{"formula": "HfZr4C5", "sg": "I4/mmm", "case": "(110) surface, 4.7 Å film", "xc": "HISS", "E_vac − E_F [eV]": 3.2}
{"formula": "Be2Ru intermetallic", "sg": "P63/mmc", "case": "(10-10) face, 11.2 Å film", "xc": "MS-PBEl", "E_vac − E_F [eV]": 4.5}
{"formula": "magnesium palladium arsenide (MgPd2As)", "sg": "Pnma", "case": "(0 0 1) face, 8.4 Å film", "xc": "r²SCAN", "E_vac − E_F [eV]": 4.6}
{"formula": "SrAu2Ga2Sn intermetallic", "sg": "P-3m1", "case": "(11-20) face, 9.0 Å film", "xc": "r2SCAN+SOC", "E_vac − E_F [eV]": 3.8}
{"formula": "Sc4Pt2Ag intermetallic", "sg": "R-3m", "case": "(0001) face, 7.4 Å film", "xc": "r²SCAN", "E_vac − E_F [eV]": 2.8}
{"formula": "titanium antimonide (Ti3Sb)", "sg": "I4/mcm", "case": "(1 0 1) face, 11.6 Å film", "xc": "PBEsol", "E_vac − E_F [eV]": 3.7}
{"formula": "zirconium cobalt germanide (ZrCo4Ge6)", "sg": "I-42m", "case": "(0 0 1) face, 4.3 Å film", "xc": "r²SCAN", "E_vac − E_F [eV]": 5.1}
{"formula": "V2GaC", "sg": "P63/mmc", "case": "(10-10) surface, 7.5 Å film", "xc": "r²SCAN", "E_vac − E_F [eV]": 4.2}
{"formula": "lanthanum palladium germanide (LaPd4Ge2)", "sg": "P42/mnm", "case": "(0 0 1) face, 3.9 Å film", "xc": "PBEsol", "E_vac − E_F [eV]": 4.1}
{"formula": "LaTaSi3", "case": "(11-20) film, about 9 Å thick (on the ordered crystal's own axes), with Ga for the outermost Si", "xc": "r²SCAN", "E_vac − E_F [eV]": 4.3}
{"formula": "RbKPtTe2", "sg": "Imm2", "case": "(100) surface, 6.0 Å film", "xc": "r²SCAN", "remark": "doubtful", "E_vac − E_F [eV]": 3.5}
{"formula": "IrNiCu2 intermetallic", "sg": "P4mm", "case": "(1 1 0) face, 7.4 Å film", "xc": "PBEsol", "E_vac − E_F [eV]": 5.1}
{"formula": "MgVRu2 intermetallic", "sg": "P4/mmm", "case": "(1 1 0) face, 4.2 Å film", "xc": "PBEsol", "E_vac − E_F [eV]": 4.6}
{"formula": "LaPtPdIn intermetallic", "sg": "P63mc", "case": "(10-10) face, 12.0 Å film", "xc": "PBEsol", "E_vac − E_F [eV]": 3.5}
{"formula": "Y4CoPd intermetallic", "sg": "C2/c", "case": "(1 1 0) face, 12.7 Å film", "xc": "PBEsol", "E_vac − E_F [eV]": 3.3}
{"formula": "Nb2WMo6", "sg": "C2/m", "case": "(100) surface, 18.2 Å film", "xc": "HSE06", "E_vac − E_F [eV]": 3.9}